Simulation summary

formula & case & functional & remark & result \\
\hline
clean (110) surface of RuAl & Cl atom (bonded to W) of intact adsorbed WCl5, areal coverage of 1.00 per square nanometer & r2SCAN+rVV10 & at best metastable, as a reacted form is lower & d(Cl–W) 2.36 Å; Δz above the uppermost heavy atom of the adsorbate-free surface 4.6 Å \\
α-cristobalite SiO₂(101) with 4.9 Q³ silanols/nm² & Cl atom (in Cl3HOW; bonded to W; one of 2 alike) of the adsorbed product of the step O-WCl4* + H2O → O-WCl3(OH)* + HCl (earlier: WCl5 binds at O-H and loses Cl as HCl), areal coverage of 0.61 per square nanometer & r2SCAN+rVV10 & the product may have lower forms & d(Cl–W) 2.26 Å; Δz above the uppermost heavy atom of the adsorbate-free surface 2.6 Å \\
clean NiSi(010) (Pnma setting, b the shortest axis) & Cl atom (in Cl4W; bonded to W; one of 2 alike) of reacted WCl6 (split into Cl4W (on Ni and Si) and 2 × Cl (on Si)), areal coverage of 0.89 per square nanometer & r2SCAN+rVV10 & the thin slab distorts; the surface is metastable, as it has a lower form; other products may be lower & d(Cl–W) 2.32 Å; Δz above the uppermost heavy atom of the adsorbate-free surface 2.8 Å \\
Ru(0001) surface with a 1/4 ML p(2×2) oxygen adlayer in hcp hollow sites & Cl atom (in Cl3OW; bonded to W, and to Ru of the surface; one of 2 alike) of reacted WOCl4 (split into Cl3OW (on O and Ru) and Cl (on Ru)), areal coverage of 0.99 per square nanometer & r2SCAN+rVV10 & other products may be lower & d(Cl–W) 2.46 Å; distance from adsorbate Cl to the bonded surface Ru atom 2.45 Å; Δz above the uppermost heavy atom of the adsorbate-free surface 1.2 Å \\